Compound  Symmetry  Functional  Result
BiAsS₃  Pnma, No. 62  r2SCAN  density 5.00 g/cm3; energy above the lowest-energy combination of other phases 45 meV/atom; atomization energy per atom 3.06 eV per atom
CaSnAs₂O₈  C2/m, No. 12  r2SCAN  density 4.46 g/cm3; energy above the lowest-energy combination of other phases 43 meV/atom; atomization energy per atom 4.66 eV per atom
Pd₃BaAs  Imma, No. 74  r2SCAN  density 8.10 g/cm3; energy above the lowest-energy combination of other phases 46 meV/atom; atomization energy per atom 4.16 eV per atom; D(E_F) 0.28 per eV per atom
ZrPdF₆  R-3, No. 148  r2SCAN  density 4.20 g/cm3; energy above the lowest-energy combination of other phases 40 meV/atom; atomization energy per atom 4.90 eV per atom
AuGeTe  Pmn2₁, No. 31  LDA  density 9.13 g/cm3; energy above the lowest-energy combination of other phases 22 meV/atom; D(E_F) 0.34 per eV per atom
MgSr₂Ge₂O₇  P-42₁m, No. 113  r2SCAN  density 4.27 g/cm3; energy above the lowest-energy combination of other phases -10 meV/atom; atomization energy per atom 5.36 eV per atom
CuMgY₄  F-43m, No. 216  r2SCAN  density 4.43 g/cm3; energy above the lowest-energy combination of other phases 7 meV/atom; atomization energy per atom 3.79 eV per atom; D(E_F) 1.03 per eV per atom
ZnRh₅Sc₂B₂  P4/mbm, No. 127  r²SCAN+rVV10  density 8.86 g/cm3; energy above the lowest-energy combination of other phases -97 meV/atom; atomization energy per atom 6.07 eV per atom; D(E_F) 0.44 per eV per atom